Calculated properties

* clean germanium (100) surface with p(2×2) ordering of buckled dimers, reaction Si2H6 → SiH2(SiH3)* + H*, at a gas pressure of 10 Pa, in a 1.28 nm² simulation cell: transition-state theory on HSE06-D3(BJ)//r2SCAN+rVV10 (remark: r2SCAN+rVV10 missed its lab check on sticking probabilities; a lower path may exist) Arrhenius activation energy referenced to the adsorbed state at 250 °C 0.53 eV, log k (base 10, k in s⁻¹) for the surface reaction from the adsorbed state at 250 °C 6.3, log10 of the reverse rate constant in s⁻¹ at 250 °C -2.0, log10(r_fwd / s⁻¹) per site at 250 °C, reverse reaction neglected 1.4
* amorphous MoO3 with 4.1 OH/nm² (model of the native oxide on Mo), reaction O-H* + Ru(cymene)(chd) → O-Ru(chd)(cymene·H)* (Ru(cymene)(chd) = (1,3-cyclohexadiene)(p-cymene)ruthenium), 1.46 nm² of surface per supercell: optB88-vdW//r2SCAN+rVV10 (remark: r2SCAN+rVV10 missed its lab check on barriers; a lower path may exist; a spin crossing wasn't calculated; a structure isn't fully relaxed; its electronic state is in doubt; one patch of a glass that a learned potential made) surface reaction barrier starting from the adsorbed state 1.75 eV, transition-state level, with the zero of energy at the separated reactants -0.38 eV